Calculated properties

At the transition-state theory on rev-vdW-DF2//r2SCAN+rVV10 level, bis(cyclopentadienyl)ruthenium adsorbed on a full inhibitor layer of acetic acid (bound by AcOH + OH* → C2H3O2* + H2O; 3.4 per nm²), less one molecule per cell, on OH-terminated amorphous SiO<sub>2</sub> (4.1 OH nm⁻²) (supercell area of 1.45 nm²) (remark: not checked against measurements; one patch of a glass that a learned potential made; the slab has a lower form; with estimated vibrations) shows an Arrhenius desorption activation energy of the intact molecule at 250 °C of 0.44 eV, a log10 of the rate coefficient for molecular desorption in s⁻¹ at 150 °C of 11.1, a log10 of the rate coefficient for molecular desorption in s⁻¹ at 250 °C of 12.1 and a log10 of the rate coefficient for molecular desorption in s⁻¹ at 350 °C of 12.7. At the harmonic transition-state theory on optB88-vdW//rev-vdW-DF2 level, the dissociation of CH<sub>3</sub>Cl* into CH<sub>3</sub>* and Cl* on the Si-terminated HfSi(210) surface (lattice parameters b < c < a) (remark: the same calculation in rev-vdW-DF2 missed its lab check on barriers) shows a log10 of the rate constant of the forward reaction in s⁻¹ at 200 °C of 6.5, a log10 of the rate constant of the forward reaction in s⁻¹ at 300 °C of 7.6, a log10 of the rate constant of the forward reaction in s⁻¹ at 400 °C of 8.4, a log10 of the backward rate constant in site⁻¹ s⁻¹ at 300 °C and unit coverages of -3.7 and a common logarithm of the reaction probability per molecule striking the surface from the gas at 300 °C of -0.8. At the DFT (r2SCAN) level, an O atom (bonded to 1 In and 2 Zn; 3.63 Å from the defect) at an O vacancy (charge +2; the missing O was bonded to 1 In and 3 Zn; nearest metals Zn at 1.9 Å, In at 2.1 Å, Zn at 2.2 Å, Zn at 3.1 Å and Zn at 3.2 Å) in amorphous ternary oxide containing indium and zinc in a mole ratio of 1 to 1 (remark: not checked against measurements; a learned potential made the glass; without the cell's charged background, about 0.2 eV higher per unit of positive charge; with the core hole its sign may differ) shows an O 1s BE shift (initial state only) vs. mean O BE of the defect-free film of -0.61 eV and an initial-state contribution to the O 1s binding energy shift, referenced to the same atom with no defect present of -0.09 eV. According to scalar-relativistic Hartree-Fock, a single gas-phase pair of neutral Hg atoms (lowest-energy state found, with respect to the isolated atoms) (remark: not checked against measurements) has a potential energy of interaction with the atoms 1.6 Å apart of 35.08 eV, a potential energy of interaction with the atoms 1.8 Å apart of 16.06 eV, a potential energy of interaction with the atoms 2 Å apart of 7.471 eV, a potential energy of interaction with the atoms 2.2 Å apart of 3.623 eV, a potential energy of interaction with the atoms 2.4 Å apart of 1.860 eV and a potential energy of interaction with the atoms 2.6 Å apart of 1.020 eV. At the PBEsol ΔSCF on r2SCAN geometries level, a pair made of a nitrogen-on-oxygen substitution and a magnesium-on-hafnium substitution in monoclinic ordered Hf<sub>0.5</sub>Zr<sub>0.5</sub>O<sub>2</sub> (Pc) (polar orthorhombic phase, Hf and Zr in alternate (001) planes, charge +3, on the O site with 2 Hf at 2.04 to 2.13 Å and 1 Zr at 2.17 Å, atom: O with 1 N at 1.27 Å, 1 Mg at 2.16 Å and 1 Zr at 2.43 Å, 1.3 Å from the defect) (remark: such values missed their lab check; less sure, as charge may have moved towards the hole) shows an oxygen 1s core-electron binding energy minus its value at the same site in the defect-free lattice of 3.98 eV and an O 1s binding energy minus its site-averaged value in the defect-free lattice of 3.75 eV. At the HSE06 on r2SCAN+rVV10 geometries level, monoclinic (P21/c) ZrO2 with Y on 6.25% of the cation sites, Ce on 3.12% of the cation sites and compensating vacancies on 1.56% of the O sites (stress-free, one quasi-random Zr29Y2CeO63 cell) (remark: not checked against measurements) shows a calculated bandgap energy (counting any defect levels) of 3.62 eV. At the r2SCAN + Boltzmann transport with a constant mean free path level, orthorhombic W<sub>2</sub>CoB<sub>2</sub> (tungsten cobalt boride) (Immm) (r2SCAN-optimized geometry with lattice parameters a < b < c) (remark: this method missed its lab check; the mean Hall coefficient's sign depends on the scattering that is assumed) shows a weak-field ordinary Hall coefficient at 295 K with the magnetic field along the a axis of 0.530 ×10⁻¹⁰ m³/C, a low-field Hall coefficient R<sub>0</sub> for H ∥ b at T = 295 K of -0.511 ×10⁻¹⁰ m³/C, a low-field ordinary R<sub>H</sub> (295 K, H ∥ c) of 1.84 ×10⁻¹⁰ m³/C and a direction-averaged ordinary low-field Hall coefficient R<sub>H</sub> at 295 K (negative for electrons) of 0.621 ×10⁻¹⁰ m³/C. According to rev-vdW-DF2, an overlayer of C<sub>2</sub>H<sub>5</sub> on Al-terminated Al<sub>3</sub>Ti(110) (A = 1.4 nm²) (remark: not checked against measurements) has a mean energy of formation per adsorbate from CH<sub>4</sub>(g) and H<sub>2</sub>(g) at 0.7 per nm² of 1.19 eV, a mean energy of formation per adsorbate from CH<sub>4</sub>(g) and H<sub>2</sub>(g) at 2.9 per nm² of 1.13 eV, a mean energy of formation per adsorbate from CH<sub>4</sub>(g) and H<sub>2</sub>(g) at 4.3 per nm² of 1.10 eV, a mean energy of formation per adsorbate from CH<sub>4</sub>(g) and H<sub>2</sub>(g) at 5.0 per nm² of 1.15 eV, a mean energy of formation per adsorbate from CH<sub>4</sub>(g) and H<sub>2</sub>(g) at 5.7 per nm² of 1.21 eV and a mean energy of formation per adsorbate from CH<sub>4</sub>(g) and H<sub>2</sub>(g) at 6.4 per nm² of 1.28 eV. At the DFT (r2SCAN) level, an O atom (bonded to 1 Ga and 2 Zn; 2.75 Å from the defect) at an O vacancy (charge 0; the missing O was bonded to 2 Ga and 1 Zn; nearest metals Ga at 1.5 Å, Ga at 1.6 Å, Zn at 2.0 Å, Zn at 2.7 Å and Zn at 3.6 Å) in amorphous ternary oxide containing gallium and zinc in a mole ratio of 1 to 2 (remark: such values missed their lab check; a learned potential made the glass) shows a C_Q(¹⁷O) of 4.85 MHz and an electric-field-gradient (EFG) asymmetry η of 0.70. At the DFT (r2SCAN) level, a Zn atom (bonded to 4 O; 3.83 Å from the defect) at an O vacancy holding one H (charge -1; as H on metal; the missing O was bonded to 2 Ga and 1 Zn; nearest metals Ga at 1.6 Å, Zn at 1.7 Å, Ga at 2.1 Å, Ga at 3.1 Å and Zn at 3.5 Å) in amorphous InGaZnO4 (cooled at 3 K/ps) (remark: such values missed their lab check; a learned potential made the glass; it may ionize in a larger cell; metals trap two of the electrons, and in HSE06 such forms are almost never as stable as charge +1) shows a C_Q (e²qQ/h) of ⁶⁷Zn of 35.9 MHz and an electric-field-gradient (EFG) asymmetry η of 0.51. According to RPBE//rev-vdW-DF2, NCCN/Mo(321) (remark: the same calculation in rev-vdW-DF2 missed its lab check) has a formation energy taking NH<sub>3</sub>(g), CH<sub>4</sub>(g) and H<sub>2</sub>(g) as reference states of 3.60 eV. At the DLPNO-CCSD(T)/CBS//B3LYP-D4 plus ωB97M-V/SMD solvation level, Si-H bond breaking in SiH<sub>3</sub>-H (etch species: OH⁻, solvent: water) (extra explicit waters: 3, etchant: 1 M, mechanism: associative) (remark: this method missed its lab check) shows a ΔG of the product complex vs. separated reactants (25 °C) of -72.2 kJ/mol. According to LAK with a full core hole on r2SCAN geometries, an O atom (neighbours In at 2.10 Å (which has 5 O), In at 2.18 Å (5 O), In at 2.18 Å (5 O), In at 2.52 Å (6 O)) in amorphous In-Ga-Zn-O (In:Ga:Zn = 10:1:1) (pristine structure from quench run 3, 1 eV line broadening, absolute energy scale set by the measured peak of ZnO) (remark: not checked against measurements; a learned potential made the glass) has an O K-edge XAS peak cross-section (1st of 3 peaks) of 1.09 Mb, a peak absorption cross section at the oxygen K edge (2nd peak out of 3) of 0.77 Mb and an absolute height of the 3rd of 3 oxygen K-edge absorption peaks of 0.74 Mb. According to r2SCAN+rVV10 on rescaled rev-vdW-DF2 geometries, W in place of one Si atom 0.6 Å below the Ni-terminated δ-Ni2Si(100) surface (axes b < a < c) (remark: the same calculation in rev-vdW-DF2 missed its lab check on pure metals; the clean slab may be magnetic) has a ΔE<sub>sub</sub> (W from W(s), Si to Si(s)) of 2.87 eV. At the r2SCAN + SOC + Boltzmann transport with a constant mean free path level, 1T-titanium ditelluride (geometry optimized at the r²SCAN level) (remark: the same calculation in r2SCAN missed its lab check; without dispersion, so weakly bound layers or chains may lie too far apart; the lattice has imaginary phonons at 295 K in one or more functionals; the mean Hall coefficient's sign depends on the scattering that is assumed; so anisotropic that a polycrystal's value can lie far from the mean) shows a weak-field ordinary Hall coefficient at 295 K with the magnetic field along the a axis of -22.9 ×10⁻¹⁰ m³/C, a low-field ordinary R<sub>H</sub> (295 K, H ∥ c) of -0.065 ×10⁻¹⁰ m³/C and a direction-averaged ordinary low-field Hall coefficient R<sub>H</sub> at 295 K (negative for electrons) of -15.3 ×10⁻¹⁰ m³/C. According to rev-vdW-DF2//r2SCAN+rVV10, the reaction O-H* + IMe → O* and (IMe·H)* (IMe = 1,3-dimethylimidazol-2-ylidene) on amorphous Al2O3 with 7.2 OH per nm² (1.11 nm² cell) (remark: not checked against measurements; one patch of a glass that a learned potential made; the slab has a lower form) has an adsorbed-product state energy with respect to the isolated reactants of -1.72 eV. According to transition-state theory on r2SCAN+rVV10, the reaction Mo(NtBu)2(NMe2)2 → Mo(NtBu)2(NMe2)* + NMe2* (Mo(NtBu)2(NMe2)2 = bis(tert-butylimido)bis(dimethylamido)molybdenum) at a full inhibitor layer of butanethiol (bound by BuSH → C4H9S* + ½ H2; 5.6 per nm²), less one molecule per cell, on bare TiN(100) (1.78 nm² cell, gas at 10 Pa) (remark: not checked against measurements; a surface atom is drawn up, over an unknown barrier; from a constrained structure, not a true saddle; its electronic state is in doubt; the final products' energy is unknown; the reference layer relaxed to a lower form; with estimated vibrations) has a log10 of the net rate per site in s⁻¹ at 150 °C, ignoring competing reactions of -63.3, a log10 of the net rate per site in s⁻¹ at 250 °C, ignoring competing reactions of -52.6 and a log10 of the net rate per site in s⁻¹ at 350 °C, ignoring competing reactions of -45.3. According to rev-vdW-DF2, Zn-doped Ir(100) (one substitutional Zn in the topmost layer) (remark: the real surface reconstructs, unlike this one) has a z(Zn) − z(top atoms of clean surface) of 0.21 Å, a distance of Zn from the ideal lattice position of 0.21 Å, a nearest-neighbor Zn–Ir distance of 2.77 Å, a q<sub>Bader</sub>(Zn) of 0.45 e and a largest atomic displacement in the host lattice of 0.04 Å. According to binary-encounter-Bethe (BEB) theory on Hartree-Fock orbitals with an ωB97M-V threshold, gaseous RuHF3 (name: trifluorohydridoruthenium) (remark: not checked against measurements; Hartree-Fock's electronic state may differ from DFT's; a ground state's spin is unsure) has a total electron-impact ionization cross section at 12 eV of 0.117 Å², a total electron-impact ionization cross section at 15 eV of 0.451 Å², a total electron-impact ionization cross section at 20 eV of 1.35 Å², a total electron-impact ionization cross section at 30 eV of 3.72 Å², a total electron-impact ionization cross section at 50 eV of 6.16 Å² and a total electron-impact ionization cross section at 70 eV of 7.16 Å². At the DFT (r2SCAN) level, orthorhombic (oIII, Pca2_1) Hf<sub>0.25</sub>Zr<sub>0.75</sub>O<sub>2</sub> with 1.56% of its oxygen sites left vacant without charge compensation (unstressed, disorder represented by a single Zr<sub>24</sub>Hf<sub>8</sub>O<sub>63</sub> quasirandom cell) (remark: not checked against measurements) shows a mean static dielectric constant at fixed strain of 24.7, an average high-frequency dielectric constant ε<sub>∞</sub> of 5.17, a κ along the long axis a (static, fixed strain) of 21.4, a constant-strain static dielectric constant, b-axis component of 26.7 and a κ along the polar axis c (static, fixed strain) of 26.1. At the r2SCAN+rVV10 level, polar orthorhombic (Pca21) Hf0.5Zr0.5O2 with Mg on 3.12% of the cation sites and compensating vacancies on 1.56% of the O sites (clamped to the polar phase's (001) plane at +2% biaxial strain, in its own lowest orientation, one quasi-random Zr16Hf15MgO63 cell) shows an O effective coordination number of 3.3 and a mean O bond length of 2.141 Å. At the PBEsol on r2SCAN+rVV10 geometries level, a freestanding ZrO<sub>2</sub> membrane with (100) faces and 8 cation layers, derived from the tetragonal P42/nmc polymorph (H<sub>2</sub>O adsorbed on both surfaces at 2 per 37 Å² each, indexed to lattice parameters 3.6, 3.6 and 5.2 Å) (remark: the same calculation in r2SCAN+rVV10 missed its lab check; rough, as the bare film leaves this phase) shows an E<sub>ads</sub> per H<sub>2</sub>O on the clean slab (negative if exothermic) of -1.248 eV. According to r2SCAN+rVV10, an isolated slab with 4 metal-atom layers built from bulk ferroelectric Pca21 HfO<sub>2</sub> in the (001) orientation (P along [001], double-sided H<sub>2</sub>O adsorption (2 per face) with 1 H⁺ removed at P+ and re-adsorbed at P−, all per 26 Å² cell) (remark: not checked against measurements; sensitive to the arrangement of H) has an E<sub>vac</sub>(P+ face) − E<sub>vac</sub>(P− face) of 0.55 eV. At the B2GP-PLYP-D3(BJ)//ωB97X-D3(BJ) level, gaseous Se(NMe2) (name: (dimethylamido)selenium) (remark: not checked against measurements) shows an ionisation energy (vertical) of 7.63 eV, an IP_ad of 7.64 eV, an electron affinity (vertical) of 0.78 eV, an adiabatic electron affinity (EA_a) of 1.36 eV and a VDE (anion) of 1.69 eV.